| Compound | Symmetry | Case | Method | Remark | Result |
|---|---|---|---|---|---|
| rutile TiO2 | - | C2/m film in (111) orientation, strained toward RuO2 by 25% of the lattice mismatch, ideal rutile axes labeled so that a ≤ b, one domain, fixed lattice vectors, T = 0 K | r2SCAN+rVV10 with PBEsol's Born charges and ε∞ | this method missed its lab check; its symmetry isn't settled; undoped rutile TiO2 comes out much too soft | mean static permittivity 288; static permittivity normal to the film 338; static permittivity along a 233; static permittivity along b 233; static permittivity along c 399 |
| GaN | P63mc | Cd on Ga's site at the extrinsic stacking fault on (0001), charge -1 | DFT-r2SCAN | - | Bader charge of Cd (on the site nearest the fault plane) 0.99 e; distance from Cd to its nearest atom (on the site nearest the fault plane) 2.172 Å; Bader charge of Cd (far from the fault) 1.01 e; distance from Cd to its nearest atom (far from the fault) 2.18 Å |
| Ru2Si | Pnma | lattice constants ordered as b < a < c | DFT-r2SCAN | - | lattice constant a 5.265 Å; lattice constant b 4.005 Å; lattice constant c 7.392 Å |
| silanol-terminated SiO2 (α-cristobalite, (101) face) with 4.9 single ≡Si–OH sites per nm² | - | F atom (bonded to Ta; F-Ta 1.84 Å) of intact adsorbed TaF5, surface coverage 0.61 nm⁻² | r2SCAN on r2SCAN+rVV10 geometries | - | Bader charge of F (ground state) -0.61 e; Bader charge of F (with the core hole, counting its charge) 0.08 e; adsorbate's gain of Bader electrons with the core hole (which overstates the charge transfer) 0.11 |
| the gas-phase reaction TiCl2(NMe2)2 → TiCl2(NMe2) + NMe2 | - | - | PBE0-D3(BJ) | - | Ti-N distance to the leaving ligand in the reactant 1.851 Å; total Wiberg-Mayer bond order to the leaving ligand 1.12; relaxed force constant of the bond that breaks 361 N/m; Bader charge on the leaving ligand in the reactant -0.39 e; electronic dissociation energy to unrelaxed fragments 334 kJ/mol |
| H-covered diamond(001)-2×1 | - | reaction H* + H* → H2(g) (recombinative desorption) at the two atoms of one dimer (C-H and C-H), 1.01 nm² simulation cell | transition-state theory on rev-vdW-DF2//r2SCAN+rVV10 | r2SCAN+rVV10 missed its lab check on barriers; a spin crossing wasn't calculated; its electronic state is in doubt; the saddle may be that of another motion | log10 of the rate constant of crossing the barrier in s⁻¹ (700 °C) -7.8; log10 of the rate constant of crossing the barrier in s⁻¹ (900 °C) -3.8; log10 of the rate constant of crossing the barrier in s⁻¹ (1100 °C) -1.0 |
| a-InGeO_x (In:Ge = 5:1) | - | - | DFT-r2SCAN | a learned potential made the glass; not checked against measurements | mean electron effective mass 0.212 m_e; electronic dielectric constant 4.26; density 6.45 g/cm³ |
| Si | - | Si self-interstitial, charge -1, spin 1/2, about C2v symmetry, nucleus: Si with 4 Si at 2.35 to 2.36 Å, 5.99 Å from the atom with the most spin, mean of 4 alike | DD-PBE0 on HSE06 geometries | probably depends on the cell's size; sensitive to the k-mesh | net spin on the atom (in its Voronoi cell) 0.002 electrons |
| anatase-type TiO2 doped with 1 Ti-site Be and 2 O-site F per 16 formula units | - | most stable of the configurations tested, unstressed, P1 space group | DFT-PBEsol | not checked against measurements | lowest zone-center optical phonon (48-atom cell, no LO-TO splitting) 71 cm-1; highest zone-center optical phonon (48-atom cell, no LO-TO splitting) 919 cm-1 |
| Al(N(CH3)2)2Br adsorbed on Al-terminated Al3Ti(110) | - | - | detailed balance with unit sticking on rev-vdW-DF2 | this method missed its lab check on binding energies | log10 of the desorption rate constant in s⁻¹ (200 °C) -9.9; log10 of the desorption rate constant in s⁻¹ (300 °C) -4.7; log10 of the desorption rate constant in s⁻¹ (400 °C) -1.1 |
| SiGe | F-43m | recoiling Ge atom, bonded to 4 Si, 144-atom cell at 0 K, kicked along [-0.08 -1 -0.75], 33° from pointing at a bonded neighbour, on a line that passes 0.6 Å from the Ge atom 3.9 Å ahead, one trajectory after a recoil of 17.2 eV | r2SCAN molecular dynamics | - | time of the highest potential energy 111.1 fs; distance of the struck atom from its site (at the highest potential energy) 2.88 Å; closest Ge-Ge approach in the cell 2.02 Å; closest Ge-Si approach in the cell 1.87 Å; closest Si-Si approach in the cell 2.11 Å |
| the second transition state in the aqueous cleavage of the Si-Si bond of SiH2(OH)-SiH2OH (a cluster model of silicon) by OH⁻ | - | 3 further explicit waters, etchant at 1 mol/L, associative path; at this point: Si-Si breaks | ωB97M-V/SMD//B3LYP-D4 | - | Si-Si Wiberg bond order (bond to the leaving group) 0.43; intrinsic atomic orbital charge on the central Si 1.21 e; intrinsic atomic orbital charge on the leaving Si 0.32 e |
| polar orthorhombic HfO2 | Pca21 | F-for-O substitution, 3-fold Hf-coordinated O site, mean distance 2.10 Å, total magnetic moment 1 μB for q = 0 and 0 μB for q = -1, metastable configuration for q = 0 | r2SCAN + one-dimensional multiphonon theory with HSE06 coupling | one charge is never the lowest (negative U); from an extrapolated curve; near or past the s-wave limit, so it only shows fast capture; such values missed their lab check badly, and real capture can be far faster | direct multiphonon capture cross-section at 300 K (electron capture at charge 0) 8.3e-16 cm² |
| bare (100)-oriented copper surface | - | ordered monolayer of the thiol C11H24S (R-SH → RS* + ½ H2, R = undecyl), 4.51 molecules/nm², 2 per cell | BEEF-vdW on rev-vdW-DF2 geometries | not checked against measurements; without the metal adatoms that real thiolates bind | reaction energy per molecule (from the uncoated surface and the gas, negative if favourable) -1.74 eV |
| SiClCH2CHCH2 dissociation into CH2CHCH2 and SiCl on the Si-terminated (011) surface of IrSi (lattice axes b < a < c) | - | - | r2SCAN+rVV10//rev-vdW-DF2 | the same calculation in rev-vdW-DF2 missed its lab check; no saddle was found on the path | energy of the proposed path's top above the adsorbed reactant 1.21 eV |
| amorphous phase of In-Ga-Zn-O with 2:1:1 cation stoichiometry | - | O atom (bonded to 1 In and 3 Zn; to 1 In and 4 Zn without the defect; 3.70 Å from the defect) at interstitial H (charge -1; as a hydroxyl; nearest metals In at 2.5 Å, Zn at 2.6 Å, Ga at 2.6 Å, In at 2.6 Å and In at 3.0 Å) | HSE06 on r2SCAN geometries | such values missed their lab check; a learned potential made the glass; it may ionize in a larger cell; metals trap two of the electrons, and in HSE06 such forms are almost never as stable as charge +1; includes a lasting rearrangement of the glass | quadrupole coupling C_Q of ¹⁷O 2.08 MHz |